LAK on r²SCAN geometries gives an In atom (with a share of the trapped electrons; neighbours O at 2.09, 2.18, 2.24 and 2.26 Å; nearest metal Zn at 2.82 Å; 4.88 Å from the defect) at interstitial H (charge -1; as a hydroxyl; nearest metals Ga at 2.4 Å, Ga at 2.5 Å, Zn at 2.5 Å, Ga at 2.8 Å and In at 2.8 Å) in InGaZnO<sub>4</sub> (amorphous, quench rate = 3 K/ps) (remark: such values missed their lab check, which had only other elements; a learned potential made the glass; the structure isn't a minimum in HSE06; metals trap two of the electrons, and in HSE06 such forms are almost never as stable as charge +1; includes a lasting rearrangement of the glass) a ¹¹⁵In quadrupole coupling C_Q (eQV_zz/h) of 147 MHz and an electric-field-gradient (EFG) asymmetry η of 0.81.